Calculated properties

compound	symmetry	method	Zn 3d orbital occupancy per atom	E_F-referenced center of mass of the occupied Zn 3d partial DOS [eV]	Al 3p orbital occupancy per atom	E_F-referenced center of mass of the occupied Al 3p partial DOS [eV]
AlZnMg	Pnma	r2SCAN meta-GGA	9.9	-7.98	3.2	-3.44